Calculations on MoNi7 in No. 225 with DFT-HSE06 yield a density of states within about 0.4 eV of the Fermi level of 0.466 states/eV per atom, a spin polarisation near the Fermi level of 47.28 % and a largest spin moment on one atom of 1.221 μB.

Calculations on a germanium-on-bismuth substitution in BaCuBi in No. 194 (1 in 8) with optPBE-vdW yield a substitution energy of 0.6 eV.

Calculations on Mg3Ir2PtIn3 in No. 189 with DFT-PBEsol yield a lowest optical phonon at the zone centre (negative if imaginary) of 72.01 cm⁻¹.

With DFT-PBEsol, we obtain for Cd3HgSeS3 in No. 38 (remark: doubtful: the gap is so narrow that the bands may be inverted) a mean electron mass of 0.04 m_e.

With EV93, we obtain for a sheet of La2SeSTe4 a density of states within about 0.4 eV of the Fermi level of 0.178 states/eV per atom.

With r²SCAN+SOC, we obtain for a gold-on-silver substitution in Ca2Pd3AgAs4 in No. 115 (1 in 4) a density of states within about 0.4 eV of the Fermi level of 0.340 states/eV per atom.

With SevenNet-0 (machine-learned potential), we obtain for KAsSeO6 in No. 149 (remark: without LO-TO splitting) a top optical phonon of 693 cm-1.

Calculations on the (001) surface plane of ZnO (zinc(II) oxide) in No. 61 (8.4 Å film) with DFT-r2SCAN yield a surface energy of 1.3 J/m2.

With SevenNet-0 (machine-learned potential), we obtain for the (11-20) surface of Ni2Au3CuSn6 in P-31m (3.6 Å film) a surface energy of 0.5 J/m2.

With MACE-MPA-0 (machine-learned potential), we obtain for RhInBi in No. 216 a longitudinal speed of sound in a polycrystal of 3.024 km/s, a transverse speed of sound in a polycrystal of 1.440 km/s and an elastic Debye temperature of 168.2 K.

Calculations on the (010) surface of Pd4AuIn in C2/m (7.8 Å film) with DFT-PBEsol yield a work function of 5.0 eV.

Calculations on the (101) surface plane of Ta4NiP in No. 124 (7.6 Å film) with HSEsol (remark: doubtful: it includes the strain energy of another functional's geometry) yield a surface energy of 2.9 J/m2.

With DFT-r2SCAN, we obtain for kotulskite (palladium monotelluride) in No. 194 an energy of formation of -0.4 eV/atom. In experiments on it, the formation enthalpy is -9 kcal/mol (298 K).

With DFT-r2SCAN, we obtain for a zinc-on-indium substitution in pyrochlore-type indium disilicate (1 in 8) a substitution energy of 1.9 eV.

Calculations on the (100) surface of Au2CuSn3 in C2/m (19.5 Å film) with DFT-HSE06 yield a calculated band gap of 0.0 eV.

With DFT-PBEsol, we obtain for V5Mo3 in P4/mmm an energy of formation of -0.1 eV/atom.